DFT results

triclinic ordered AgCd0.5Zn1.5InS4 in P1, no. 1; r2SCAN; heat of formation: -0.74 eV/atom
orthorhombic ordered Hg0.25Zn0.75O in Pmn2_1, no. 31; HSE06; calculated E_gap: 1.23 eV